Simulation summary

aqueous [Ru(C2H6O7P2)(H2O)4]⁺, octahedral, doublet, ligand bound by 2 phosphoryl O, protonated at alcohol O and phosphoryl O ×2; ligand, in any protonation state: 1-hydroxyethane-1,1-diphosphonate by B3LYP-D4/C-PCM with no outer waters => shortest bond length from Ru to the ligand's phosphoryl O 2.011 Å, longest bond length from Ru to the ligand's phosphoryl O 2.016 Å, minimum Ru–O(H2O) bond distance 2.061 Å, maximum Ru–O distance to coordinated water 2.099 Å